DFT results

Compound  Symmetry  Case  Theory  Remark  Result
orthorhombic dinickel silicide  Pnma, #62  Ni-site Ti, Ni site, Wyckoff 4c, nearest neighbor Si, dNN = 2.32 Å  PBEsol + defect scattering theory  not checked against measurements  residual resistivity in the dilute limit (averaged over directions) 42.6 μΩ cm per at.%
gaseous C2H4  -  name: ethylene  binary-encounter-Bethe (BEB) theory on Hartree-Fock orbitals with an ωB97M-V threshold  not checked against measurements  total electron-impact ionization cross section at 12 eV 0.195 Å²; total electron-impact ionization cross section at 15 eV 0.661 Å²; total electron-impact ionization cross section at 20 eV 1.71 Å²; total electron-impact ionization cross section at 30 eV 3.40 Å²; total electron-impact ionization cross section at 50 eV 4.83 Å²; total electron-impact ionization cross section at 70 eV 5.13 Å²